Within r²SCAN, monoclinic Ca4Ni2CuC5 in C2/m, No. 12 is found to have a worst-axis resistivity scaling figure of merit ρ0 × λ of 75.8 ×10⁻¹⁶ Ω m².
tetragonal CeRu2Ge2 in I4/mmm, No. 139 was studied in r²SCAN, where its density ρ equals 8.87 g/cm³.
Within r²SCAN, Mn in Im-3m is found to have an average QTAIM atomic volume of Mn of 14.9 Å3.
Within r²SCAN, tetragonal AgPbF4 in I4/mcm, No. 140 is found to have a ratio of bulk to shear moduli (K/G) of 3.33, a longitudinal sound velocity of 3.71 km s⁻¹, a transverse wave speed cT of 1.72 km s⁻¹, an average acoustic velocity of 1.94 km s⁻¹, a θ_Debye of 230 K and a minimum lattice thermal conductivity of 0.63 W m-1 K-1.